Calculated properties

gaseous TiCl(NH2)3 (name: triamidochlorotitanium) was studied in ωB97X-D3(BJ), where its Ti-Cl distance equals 2.238 Å, its Ti-N distance (center to ligand) equals 1.871 Å, its Cl-Ti-N angle equals 112 degrees and its N-Ti-N angle equals 107 degrees. Within HSE06 on r2SCAN geometries, a Zn atom (neighbours O at 1.90, 1.91, 1.96 and 2.03 Å; nearest metal Zn at 2.81 Å; 4.6 Å from the defect) at an O vacancy (charge +1; the missing O was bonded to 2 Ga and 1 Zn; nearest metals Ga at 1.8 Å, Ga at 2.0 Å, Zn at 2.6 Å, Zn at 3.0 Å and Zn at 3.4 Å) in Ga-Zn-O in the amorphous phase (Ga:Zn at. ratio 1:5) (remark: not checked against measurements; a learned potential made the glass; the isotropic part lacks core polarization; this form is never the stable one in HSE06) is found to have an isotropic ⁶⁷Zn hyperfine coupling of 15.0 MHz, a principal ⁶⁷Zn hyperfine value (smallest in size) of 13.2 MHz, a principal ⁶⁷Zn hyperfine value (middle in size) of 13.9 MHz and a principal ⁶⁷Zn hyperfine value (largest in size) of 17.7 MHz.